Computed values

CuAlS$_{2}$:P (N_P = 10^18.5 cm⁻³, T$_{growth}$ = 600 °C, anion share = 0.7, Cu share = 0.6) by our DFT code (r2SCAN) → common logarithm of the solubility per cubic centimeter 12.58, supersaturation expressed as a chemical potential difference 1.03 eV
CuGaSe2, doped with 10^20.7 cm⁻³ Zn, grown at 950 °C with anion share 1 and copper share 1 and 10^−2 bar of hydrogen, annealed at 400 °C by VASP (PBEsol) (remark: a lower limit) → common logarithm of the solubility per cubic centimeter 21.50